Computed values

At the DFT-LDA level, Mo substituting for Cr in C11b Cr2Al (I4/mmm) (10% Mo) shows a density of electronic states g(E) within roughly 0.4 eV on either side of the Fermi level of 0.778 states/eV per atom. At the DFT (PBEsol) level, a film with its surfaces parallel to the (11-20) planes of YHfP2 (roughly 8 angstroms thick, using the ordered phase's crystallographic axes, outermost yttrium atoms replaced by dysprosium) shows a magnetic moment of 0.57 μ_B/atom. At the r²SCAN+D3(BJ) level, the Mg_Al⁰ defect (next to 4 Al and 8 Li) in Li3MgAl4 (P-4m2, No. 115) (periodic cell with 32 atoms) (remark: doubtful) shows a density of electronic states g(E) within roughly 0.4 eV on either side of the Fermi level of 0.278 states/eV per atom. At the r²SCAN+D3(BJ)-ATM level, the Ge_Ta defect in β-lithium orthotantalate (C2/c, No. 15) (1/4 substitution) shows an energy of substitution of 7.04 eV. At the HISS level, Sc5AlN6 (Pmmm, No. 47) shows a calculated largest spacing between adjacent energy levels near the Fermi level of 1.736 eV and a calculated HOMO-LUMO energy gap ΔEHL of 1.736 eV. At the PBEsol+D3(BJ) level, the Pb_As defect (next to 3 Se) in As2SSe2 (P-1, No. 2) (1/12 substitution) (remark: doubtful: it includes the strain energy of another functional's geometry) shows an energy of substitution of -0.23 eV. At the r2SCAN meta-GGA level, Ba2Bi2LiAgS2Se4 (Amm2) shows an average nearest-neighbor distance around Ag (CN = 4) of 2.639 angstrom. According to DFT-LDA, a (100)-oriented RbCl3 surface (P-1, No. 2) (16.5 Å thin film) has an electron affinity (EA) of 4.82 eV.